Simulation summary

r2SCAN on HSE06 geometries gives the Zn_{Ga}–V_{N} center in GaN (gallium(III) nitride) (charge +1, spin 1/2, about Cs symmetry, nucleus: Ga with 4 N at 1.93 to 1.98 Å, 3.07 Å from the atom with the most spin, mean of 2 alike) (remark: this charge is never the stable one) a ⁶⁹Ga nuclear quadrupole coupling eQV_zz/h of 9.87 MHz and a Voronoi spin population of the atom of 0.004 electrons.